First-principles data

Ga3Al3N4Sb2 (P3m1, no. 156) was studied in DFT-r2SCAN, where its crystallographic density Dx equals 5.064 g/cm^3, its avg. NN distance rNN equals 2.063 Å, its a-axis length equals 3.119 Å, its lattice parameter c equals 22.95 Å and its average Sb-site bond length (4 nearest neighbors) equals 3.032 Å.
Cd2Sn2S3Te (Cm) was studied in DFT-PBEsol, where its crystallographic density Dx equals 6.048 g/cm^3, its avg. NN distance rNN equals 2.719 Å, its a-axis length equals 13.30 Å, its unit cell dimension b equals 4.070 Å, its lattice parameter c equals 7.069 Å and its angle between the a and c axes of the conventional cell equals 100.1 deg.
Ta2NbC3 (I4/mmm) was studied in DFT-r2SCAN, where its crystallographic density Dx equals 12.14 g/cm^3 and its avg. NN distance rNN equals 2.217 Å.
copper vanadium selenide (Cu3VSe4) (I-42m, no. 121) was studied in DFT-r2SCAN, where its crystallographic density Dx equals 5.570 g/cm^3, its avg. NN distance rNN equals 2.351 Å, its a-axis length equals 5.526 Å, its lattice parameter c equals 10.88 Å and its mean first-shell distance at the Se site equals 2.320 Å.
RhCu (Pm-3m, no. 221) was studied in DFT-r2SCAN, where its crystallographic density Dx equals 10.80 g/cm^3, its avg. NN distance rNN equals 2.552 Å, its a-axis length equals 2.947 Å and its average Rh-site bond length (8 nearest neighbors) equals 2.552 Å.
Within DFT-PBEsol, Mn2Co4AlGe (P4/mmm, no. 123) is found to have a crystallographic density Dx of 8.249 g/cm^3, an avg. NN distance rNN of 2.437 Å, an a-axis length of 3.987 Å, a lattice parameter c of 5.639 Å and an average Al-site bond length (8 nearest neighbors) of 2.450 Å.
Within DFT-r2SCAN, Sc2CoGa2 (Amm2) is found to have a crystallographic density Dx of 5.617 g/cm^3, an avg. NN distance rNN of 2.546 Å, an a-axis length of 3.232 Å, a unit cell dimension b of 4.153 Å, a lattice parameter c of 12.70 Å and an average Co-site bond length (9 nearest neighbors) of 2.651 Å.
PbBeSSe (Cm, no. 8) was studied in DFT-PBEsol, where its crystallographic density Dx equals 5.780 g/cm^3, its avg. NN distance rNN equals 2.293 Å, its a-axis length equals 15.13 Å, its unit cell dimension b equals 3.705 Å, its lattice parameter c equals 7.160 Å and its angle between the a and c axes of the conventional cell equals 110.5 deg.
Ge3SSe2Te3 (P3m1) was studied in r2SCAN+rVV10, where its crystallographic density Dx equals 5.835 g/cm^3, its avg. NN distance rNN equals 2.649 Å, its a-axis length equals 3.672 Å, its lattice parameter c equals 19.27 Å and its mean first-shell distance at the Ge site equals 2.637 Å.
HfVNi4 (Pmmn) was studied in DFT-r2SCAN, where its crystallographic density Dx equals 10.19 g/cm^3, its avg. NN distance rNN equals 2.473 Å, its a-axis length equals 3.106 Å, its unit cell dimension b equals 7.827 Å, its lattice parameter c equals 6.225 Å and its average Hf-site bond length (12 nearest neighbors) equals 2.723 Å.
Ru2PtPdNi4 (Pmm2, no. 25) was studied in DFT-r2SCAN, where its crystallographic density Dx equals 12.25 g/cm^3, its avg. NN distance rNN equals 2.537 Å, its a-axis length equals 3.682 Å, its unit cell dimension b equals 3.745 Å, its lattice parameter c equals 7.256 Å and its average Ru-site bond length (12 nearest neighbors) equals 2.607 Å.
Within DFT-r2SCAN, Mn4CuGaC2 (P-6m2, no. 187) is found to have a crystallographic density Dx of 7.019 g/cm^3, an avg. NN distance rNN of 2.144 Å, an a-axis length of 2.862 Å, a lattice parameter c of 12.58 Å and an average Cu-site bond length (12 nearest neighbors) of 2.743 Å.
Within DFT-r2SCAN, NbTaGe (I4/mmm, no. 139) is found to have a crystallographic density Dx of 11.08 g/cm^3, an avg. NN distance rNN of 2.670 Å, an a-axis length of 3.820 Å, a lattice parameter c of 14.23 Å and an average Nb-site bond length (5 nearest neighbors) of 2.723 Å.
Within DFT-r2SCAN, BaLaN (P4/nmm, no. 129) is found to have a crystallographic density Dx of 4.987 g/cm^3, an avg. NN distance rNN of 2.903 Å, an a-axis length of 4.622 Å, a lattice parameter c of 9.048 Å and an average N-site bond length (4 nearest neighbors) of 2.456 Å.
Ba2Fe3O5 (Immm, no. 71) was studied in DFT-r2SCAN, where its crystallographic density Dx equals 6.125 g/cm^3, its avg. NN distance rNN equals 2.161 Å, its a-axis length equals 3.669 Å, its unit cell dimension b equals 4.134 Å, its lattice parameter c equals 18.67 Å and its mean first-shell distance at the Fe site equals 2.065 Å.
Within DFT-r2SCAN, CoCu3Al3 (R3m, no. 160) is found to have a crystallographic density Dx of 6.175 g/cm^3, an avg. NN distance rNN of 2.522 Å, an a-axis length of 2.693 Å, a lattice parameter c of 42.47 Å and an average Co-site bond length (12 nearest neighbors) of 2.580 Å.
CdHg3MgSe5 (Imm2, no. 44) was studied in DFT-r2SCAN, where its crystallographic density Dx equals 6.537 g/cm^3, its avg. NN distance rNN equals 2.642 Å, its a-axis length equals 4.351 Å, its unit cell dimension b equals 4.351 Å, its lattice parameter c equals 30.42 Å and its average Mg-site bond length (4 nearest neighbors) equals 2.578 Å.
VCrPt6 (P-6m2, no. 187) was studied in DFT-r2SCAN, where its crystallographic density Dx equals 17.90 g/cm^3, its a-axis length equals 5.491 Å, its lattice parameter c equals 4.525 Å and its average V-site bond length (12 nearest neighbors) equals 2.748 Å.
When CaCO3 (calcite, R-3c) is measured, the density is 2.712 g/cm³ (298 K). Within DFT-HSE06, calcium carbonate (CaCO3) (R32, no. 155) is found to have a crystallographic density Dx of 2.636 g/cm^3, an avg. NN distance rNN of 1.504 Å, an a-axis length of 4.954 Å, a lattice parameter c of 8.901 Å and an average Ca-site bond length (6 nearest neighbors) of 2.381 Å.
Within r2SCAN+rVV10, ordered Zn0.5Hg0.5S (P2_1/m, no. 11) is found to have a crystallographic density Dx of 5.906 g/cm^3, an avg. NN distance rNN of 2.327 Å, an a-axis length of 6.066 Å, a unit cell dimension b of 3.888 Å, a lattice parameter c of 7.872 Å and an angle between the a and c axes of the conventional cell of 90.94 deg.
Zr5MnRh4 (P4/mmm) was studied in DFT-r2SCAN, where its crystallographic density Dx equals 8.848 g/cm^3, its avg. NN distance rNN equals 2.804 Å, its a-axis length equals 3.252 Å, its lattice parameter c equals 16.37 Å and its average Zr-site bond length (14 nearest neighbors) equals 3.010 Å.
Within r2SCAN+D3(BJ), ordered TiS1.25Te0.75 (P3m1, no. 156) is found to have a crystallographic density Dx of 4.562 g/cm^3, an avg. NN distance rNN of 2.533 Å, an a-axis length of 3.523 Å, a lattice parameter c of 24.87 Å and an average Ti-site bond length (6 nearest neighbors) of 2.551 Å.
Within DFT-HSE06, Ca2ScFe3O8 (Cm, no. 8) is found to have a crystallographic density Dx of 4.540 g/cm^3, an avg. NN distance rNN of 2.049 Å, an a-axis length of 9.978 Å, a unit cell dimension b of 3.051 Å, a lattice parameter c of 10.11 Å and an angle between the a and c axes of the conventional cell of 90.73 deg.
Experiment gives CaPd2 (Fd-3m) a = 7.665 Å (C15 Cu2Mg type). C15 CaPd2 was studied in DFT-r2SCAN, where its crystallographic density Dx equals 7.417 g/cm^3, its avg. NN distance rNN equals 2.872 Å, its a-axis length equals 7.680 Å and its average Pd-site bond length (6 nearest neighbors) equals 2.715 Å.
NiAu2Sn4 (R-3m, no. 166) was studied in DFT-r2SCAN, where its crystallographic density Dx equals 10.02 g/cm^3, its avg. NN distance rNN equals 2.675 Å, its a-axis length equals 4.369 Å, its lattice parameter c equals 27.90 Å and its average Ni-site bond length (8 nearest neighbors) equals 2.686 Å.
ordered LaAs0.5Sb0.5 (Imma, no. 74) was studied in DFT-PBEsol, where its crystallographic density Dx equals 6.348 g/cm^3, its avg. NN distance rNN equals 3.110 Å, its a-axis length equals 8.875 Å, its unit cell dimension b equals 12.57 Å and its lattice parameter c equals 8.903 Å.
ZrHfSnTe6 (P3m1, no. 156) was studied in r2SCAN+rVV10, where its crystallographic density Dx equals 6.702 g/cm^3, its avg. NN distance rNN equals 2.913 Å, its a-axis length equals 4.027 Å, its lattice parameter c equals 20.36 Å and its average Te-site bond length (3 nearest neighbors) equals 2.913 Å.
Fe6CoPt2Mn (P4mm, no. 99) was studied in DFT-PBEsol, where its crystallographic density Dx equals 11.76 g/cm^3, its avg. NN distance rNN equals 2.476 Å, its a-axis length equals 2.731 Å, its lattice parameter c equals 15.89 Å and its average Mn-site bond length (13 nearest neighbors) equals 2.536 Å.
Within HSE06+D3, ZrICl (P1, no. 1) (P1 site ordering) is found to have a crystallographic density Dx of 4.934 g/cm^3, an avg. NN distance rNN of 2.719 Å, an a-axis length of 7.024 Å, a unit cell dimension b of 7.411 Å and a lattice parameter c of 7.698 Å.
Within DFT-PBEsol, Nb2In (Cmcm, no. 63) is found to have a crystallographic density Dx of 8.962 g/cm^3, an avg. NN distance rNN of 2.839 Å, an a-axis length of 3.493 Å, a unit cell dimension b of 13.81 Å, a lattice parameter c of 4.618 Å and an average Nb-site bond length (12 nearest neighbors) of 3.016 Å.
Mo2Pt2Se5Te3 (P3m1, no. 156) was studied in rVV10, where its crystallographic density Dx equals 7.865 g/cm^3, its avg. NN distance rNN equals 2.647 Å, its a-axis length equals 3.728 Å, its lattice parameter c equals 23.85 Å and its average Mo-site bond length (6 nearest neighbors) equals 2.716 Å.
CoNi (C2/m) was studied in DFT-r2SCAN, where its crystallographic density Dx equals 9.204 g/cm^3, its avg. NN distance rNN equals 2.438 Å, its a-axis length equals 9.107 Å, its unit cell dimension b equals 2.440 Å, its lattice parameter c equals 4.336 Å and its angle between the a and c axes of the conventional cell equals 118.2 deg.